La2Fe2GeSi (P4mm), neutral Fe vacancy, 24-atom cell / vdW-DF-C09 / N(E) within ~0.4 eV of EF 0.927 states/eV per atom
Ca2PtPd3Ga4 (P-4m2, No. 115), neutral Ga on the Pd site (4-fold site), 30 atoms per supercell / MVS / N(E) within ~0.4 eV of EF 0.457 states/eV per atom